{"formula": "zinc-blende GaAs", "sg": "F-43m", "case": "O on As's site", "xc": "r²SCAN", "d_min(O–Ga), q = +1 [Å]": 2.03, "O dopant offset from the lattice site at q = +1 [Å]": 0.47, "d_min(O–Ga), q = 0 [Å]": 2.05, "O dopant offset from the lattice site at q = 0 [Å]": 0.33, "d_min(O–Ga), q = -1 [Å]": 1.97, "O dopant offset from the lattice site at q = -1 [Å]": 0.81}
{"formula": "interface model 2 of SiO2 on Si(001)", "case": "Si dangling bond (backed by three Si, a centre of the Pb family) near the interface, 1.2 Å into the Si from interface 2, total charge 0, reaction: Si-H + H′2 → Si-H′ + HH′", "xc": "HISS", "remark": "one path at one site in one model; the same calculation in HSE06 missed its lab check", "transition-state energy E_TS referenced to the isolated neutral passivated dangling bond and H2(g) [eV]": 3.04, "E_final − [E(isolated neutral passivated site) + E(H2, gas)] [eV]": 0.31}
{"formula": "isolated neutral Sr–Tl diatomic system", "case": "projectile: Tl, target: Sr at rest, energy: lab frame, scattering: classical, potential: repulsive part, state: lowest found", "xc": "scalar-relativistic r2SCAN", "remark": "not checked against measurements", "elastic stopping cross section at 333 eV [eV Å²]": 790, "elastic stopping cross section at 1000 eV [eV Å²]": 1490, "elastic stopping cross section at 3333 eV [eV Å²]": 2830, "elastic stopping cross section at 9998 eV [eV Å²]": 4640}
{"formula": "Al2O3 with an amorphous structure", "case": "one H2 molecule, bottleneck in one glass cell, ring composition 4 Al + 4 O, center-to-nearest-atom distance 1.73 Å in the unperturbed host, shortest contact r(H···Al) = 1.83 Å", "xc": "r2SCAN+rVV10", "remark": "a learned potential made the glass", "hop distance over the barrier [Å]": 5.0, "maximum net host-atom displacement Δr_max for the jump [Å]": 0.1, "saddle-point energy of that single hop relative to its higher-energy endpoint (lower-precision settings) [eV]": 2.05, "E_m of that single hop from its lower-energy site (coarser settings) [eV]": 2.19}
{"formula": "the Al-terminated θ-CuAl2(110) / about 5 Å of melt-quenched TaN / Al-terminated θ-CuAl2(110) junction", "case": "the lowest in energy of 3 small samples, listed from the bottom up, close-packed rows parallel", "xc": "RPBE", "remark": "the same calculation in r2SCAN missed its lab check; a learned potential made the glass; the film has reacted with the leads", "rigid work of separation at the weakest rigid cut [J m-2]": 2.01, "relaxed work of separation at the weakest rigid cut [J m-2]": 1.92, "rigid work of separation (between the lower CuAl2 and the TaN) [J/m²]": 3.04, "rigid work of separation (between the TaN and the upper CuAl2) [J/m²]": 2.30}
{"formula": "amorphous SiO2 with 4.1×10¹⁴ OH/cm²", "case": "NH3 adsorbed on a full inhibitor layer of bis(dimethylamino)dimethylsilane (bound by SiMe2(NMe2)2 + H* → SiC4H12N* + C2H7N; 2.1 per nm²), slab cell with a surface area of 1.45 nm²", "xc": "transition-state theory on HSE06-D3(BJ)//r2SCAN+rVV10", "remark": "r2SCAN+rVV10 missed its lab check on layers' densities and losses; one patch of a glass that a learned potential made; the slab has a lower form", "log10(k_des/s⁻¹) for molecular desorption at 150 °C": 12.8}
{"formula": "wurtzite ZnO co-doped with Na (8.33% of cation sites) and Y (8.33% of cation sites)", "case": "zero external stress, random alloy modelled by one Zn40Na4Y4O48 SQS, no domain walls", "xc": "r²SCAN", "remark": "not checked against measurements", "stress-form piezoelectric constant (e33) [C m⁻²]": 1.54, "stress-form piezoelectric constant (e31) [C m⁻²]": -0.71, "stress-form piezoelectric constant (e15) [C m⁻²]": -0.50, "thin-film piezoelectric stress constant e31,f (clamped) [C m⁻²]": -1.68}
{"formula": "HfZrO4 (HZO)", "sg": "No. 2", "case": "Cu_{i} defect, ordered alloy, chemical potentials referenced to the elemental phases", "xc": "r2SCAN with HSE06 band edges", "remark": "a lower state may be missing; not checked against measurements", "formation energy ΔE_f with the Fermi level at the center of the bandgap [eV]": 2.28, "lowest-formation-energy charge state at midgap [e]": 1}
{"formula": "fragmentation of adsorbed RuO(OH) into RuO and OH adspecies on Al-terminated RuAl(100)", "xc": "rev-vdW-DF2", "Ru–O distance in the transition state, breaking bond [Å]": 2.45, "rigid-slab imaginary frequency at the first-order saddle point, given as a positive number [cm⁻¹]": 122, "net adsorbate charge at the transition state from Bader analysis [e]": -3.14, "ΔZPE‡ (forward) [eV]": -0.03}
{"formula": "low-density amorphous InGaZnO4 (5.53 g/cm³)", "case": "O atom (bonded to 1 In and 2 Ga; 3.00 Å from the defect) at interstitial H (charge -1; as H on metal; nearest metals In at 1.9 Å, In at 2.0 Å, Zn at 2.2 Å, Ga at 3.2 Å and Zn at 3.3 Å)", "xc": "r²SCAN", "remark": "such values missed their lab check; a learned potential made the glass; usually not the lowest form at this charge; the sign means little, as η is near 1", "¹⁷O quadrupolar coupling constant C_Q [MHz]": 4.72, "asymmetry parameter η of the electric field gradient tensor": 0.98}
{"formula": "PF3 adsorbed on Al/Ir-terminated IrAl(110)", "xc": "optB88-vdW//rev-vdW-DF2", "remark": "the same calculation in rev-vdW-DF2 missed its lab check on binding energies", "Gibbs free energy change on adsorption (harmonic) at 200 °C and 10 Pa [eV]": -0.63, "Gibbs free energy change on adsorption (harmonic) at 300 °C and 10 Pa [eV]": -0.38, "Gibbs free energy change on adsorption (harmonic) at 400 °C and 10 Pa [eV]": -0.13}
{"formula": "gaseous NbCl4", "case": "name: niobium tetrachloride", "xc": "ωB97M-V//ωB97X-D3(BJ)", "remark": "not checked against measurements", "vertical ionisation energy (VIE) [eV]": 8.18, "adiabatic ionization energy [eV]": 7.92, "EA (vertical) [eV]": 2.21, "adiabatic electron affinity (AEA) [eV]": 2.69, "anion VDE [eV]": 3.04}